Compound & Space group & System & Theory & Remark & Result & measured \\
\hline
Sc5C & R-3m, #166 & +4.5% shear, axes [11-20] and [1-100] & r²SCAN & - & DOS within ~0.2 eV of EF 1.356 states/eV per atom; E_strain 5.999 meV/atom; shear component of the stress tensor 1.965 GPa & - \\
LuCu4 & I4/m & on the lattice of LuAg4 & r2SCAN+rVV10 & - & DOS within ~0.2 eV of EF 0.327 states/eV per atom & - \\
Sn3Ge7Si2 & Cm & - & GFN1-xTB (tight binding) & without LO-TO splitting & highest optical phonon frequency at Γ 329 cm⁻¹ & - \\
Pd6Ni2AuSn3 & C2/m, #12 & - & MACE-MPA-0 (machine-learned potential) & - & modulus of rigidity (Hill average) 48.88 GPa; modulus of elasticity (Hill average) 131.2 GPa; Poisson's ratio (Voigt–Reuss–Hill average) 0.342; isotropic aggregate VP 4.261 km s⁻¹; transverse wave speed cT in a polycrystalline solid 2.086 km s⁻¹; elastic Debye temperature θD 276.1 K & - \\
Sc4PtNi2Sn & R-3m, #166 & - & GGA-PBEsol & - & average volume per atom 17.4 Å³ per atom & - \\
Sn8GeSi7 & P-4, #81 & - & mBEEF & doubtful: it includes the strain energy of another functional's geometry & formation energy 0.15 eV atom⁻¹ & - \\
C6H2B2Cl2Se4 & P-1, #2 & - & SCAN0 & - & computed band gap Eg 4.79 eV & - \\
Cr3Pt5 & P4/mmm & - & HSE06 & - & net magnetic moment μ 1.34 μ_B/atom & - \\
NaLiGeTeO6 & R3, #146 & - & r²SCAN & doubtful & hole effective mass (harmonic mean over directions) 4.813 m_e & - \\
C18H14N2S4 & P21/c & +0.5% biaxial strain in the (100) plane & r2SCAN+D4 & - & E_strain 0.037 meV/atom; average of the two in-plane principal stresses (tension taken as positive) 0.101 GPa & - \\
PtAgF6 & R-3, #148 & pressure: 8 GPa & LDA & - & DOS within ~0.2 eV of EF 0.799 states/eV per atom & - \\
PuMn2 & P63/mmc, #194 & - & TASK & doubtful: the cells may be in different spin or electronic states, so their differences needn't come from the stated change & net magnetic moment μ 2.71 μ_B/atom & - \\
Cs2IrCl4IBr & I4mm, #107 & - & revTPSS & - & DOS within ~0.2 eV of EF 0.773 states/eV per atom; degree of spin polarisation around EF -81.21 % & - \\
FeCuSbAsSe6 & R3, #146 & - & GGA-PBEsol & - & ρ 6.142 g/cm³; average nearest-neighbor distance 2.399 angstrom; length of lattice vector a 6.491 angstrom; c 17.56 angstrom; avg. NN distance at the Se site (2 neighbors) 2.403 angstrom & - \\
ZrTi3Co2Ni2Ge4 & Pm, #6 & pressure: 1.5 GPa & LDA & - & DOS within ~0.4 eV of EF 0.751 states/eV per atom & - \\
LuZnGe & P63/mmc, #194 & - & r²SCAN & doubtful: it relaxed to a cell whose proportions differ from the given one's by over 8% & computed band gap Eg 0.00 eV & - \\
TiSiO4 & F-43m & - & GGA-PBEsol & - & computed band gap Eg 4.14 eV & - \\
Bi4Se3Te3 & R3m, #160 & +1.6% [11-20] uniaxial strain & HSE06+D3 & - & length of lattice vector a 4.251 angstrom; c 60.31 angstrom; ρ 7.609 g/cm³; average nearest-neighbor distance 2.997 angstrom; minimum distance from Bi to its nearest neighbors 2.858 angstrom; distance from Bi to its farthest first-shell neighbor 3.099 angstrom & - \\
K2TaNbO6 & R3m & - & MACE-MPA-0 (machine-learned potential) & - & average volume per atom 13.4 Å³ per atom & - \\
L12 HfIr3 & - & - & GGA-PBEsol & - & DOS within ~0.2 eV of EF 0.693 states/eV per atom; average vF 5.046 10⁵ m/s; modulus of rigidity (Hill average) 170.3 GPa; modulus of elasticity (Hill average) 431.1 GPa; C11 453.5 GPa; C12 233.8 GPa & - \\
CaB2Se4 & Cccm, #66 & cell parameters taken from CaB2S4 & GGA-PBEsol & - & bulk modulus B0 88 GPa & - \\
PbCu3Te2Se2 & Fmm2 & - & SevenNet-l3i5 (machine-learned potential) & - & formation energy -0.14 eV atom⁻¹ & - \\
Ta2TiMoSi4 & Pmm2, #25 & +1% [010] uniaxial strain & r²SCAN & - & average volume per atom 15.3 Å³ per atom & - \\
Ti3Ru2In3 & P-62m, #189 & - & r2SCAN-L & - & average volume per atom 17.8 Å³ per atom & - \\
RuRh4Ni5 & P3m1, #156 & under biaxial strain of +0.75% in the (0001) plane & r²SCAN & - & length of lattice vector a 2.654 angstrom; c 20.51 angstrom; ρ 10.70 g/cm³; average nearest-neighbor distance 2.528 angstrom; minimum distance from Ru to its nearest neighbors 2.516 angstrom; distance from Ru to its farthest first-shell neighbor 2.654 angstrom & - \\
ErZrCo2 & Fm-3m & -1.5% biaxial strain in the (110) plane & PBEsol+DMFT & - & largest screened d-shell local moment in the paramagnetic phase 0.361 Bohr magnetons; largest instantaneous d-shell magnetic moment 1.461 Bohr magnetons; ratio of the quasiparticle effective mass to the band mass 1.604 & - \\
AlB2N2Sb & P3m1 & on the lattice of AlB2N2As & HSE06 & - & DOS within ~0.2 eV of EF 0.125 states/eV per atom & - \\
TaCoNi2 & Amm2, #38 & under biaxial strain of +1.5% in the (001) plane & WC & - & DOS within ~0.2 eV of EF 0.435 states/eV per atom & - \\
La4GeSi3 & Pmm2, #25 & under biaxial strain of +0.75% in the (001) plane & r²SCAN & - & length of lattice vector a 4.055 angstrom; unit-cell parameter b 4.645 angstrom; c 11.25 angstrom; ρ 5.585 g/cm³; average nearest-neighbor distance 2.878 angstrom; minimum distance from La to its nearest neighbors 3.174 angstrom & - \\
baddeleyite-type TiO2 & P21/c & - & PET-OMAD-S (machine-learned potential) & - & modulus of rigidity (Hill average) 99.68 GPa; modulus of elasticity (Hill average) 256.3 GPa; Poisson's ratio (Voigt–Reuss–Hill average) 0.285; isotropic aggregate VP 8.462 km s⁻¹; transverse wave speed cT in a polycrystalline solid 4.636 km s⁻¹; elastic Debye temperature θD 725.8 K & TiO2 (phase not stated): shear modulus 112 GPa (298 K, isotropic average from single-crystal elastic constants), Young's modulus 290 GPa (ceramic), Poisson's ratio 0.27; TiO2 (rutile, P42/mnm): longitudinal speed of sound 9400 m/s (average value), transverse speed of sound 5.04 km/s (isotropic polycrystalline average), Debye temperature 760 K \\
Hg2Sn2AsSb3 & Amm2, #38 & - & PBEsol+D3(BJ) & - & DOS within ~0.4 eV of EF 0.257 states/eV per atom & - \\
Ti7Cr6 & R-3m & - & rVV10 & - & computed band gap Eg 0.00 eV & - \\